Computed values

r²SCAN+rVV10 predicts that the reaction MoO2Cl2 → MoOCl2* + O* at a full inhibitor layer of butanethiol (bound by BuSH → C4H9S* + H*; 4.4 per nm²), less one molecule per cell, on bare NiSi(010) surface, indexed in Pnma with b as the shortest axis (supercell area of 1.13 nm²) (remark: not checked against measurements; from a constrained structure, not a true saddle; the reference layer relaxed to a lower form; the slab has a lower form; the top may be a constrained point on the way into the layer) has a ΔETS (vs. separated reactants) of -0.41 eV and a shift of the transition-state energy by the inhibitor, inhibited less uninhibited surface, each at its best site of 2.04 eV.